{"compound": "Cd4HgTe5", "space_group": "R3m, #160", "method": "r2SCAN+rVV10", "lattice thermal conductivity in its best direction at 300 K by the Boltzmann equation in r2SCAN [W/(m K)]": 1.53}